First-principles data

r2SCAN meta-GGA predicts that Na2CrF8 (space group C2/m) has an E_form of -2.43 eV/atom.
r2SCAN meta-GGA predicts that ScZr2Au6 (space group No. 12) has an E_form of -0.68 eV/atom.
r2SCAN meta-GGA gives TiTaPd6 (space group P4/mmm) an E_form of -0.50 eV/atom.
r2SCAN+U predicts that Fe6Ti4O15 (space group P-1) has an E_form of -2.40 eV/atom.